First-principles data

tetragonal Nb-Re-Zn compound Nb$_2$ReZn (space group No. 123) | HSE06 hybrid DFT | Debye temperature Θ$_D$ from the average sound velocity 340.6 K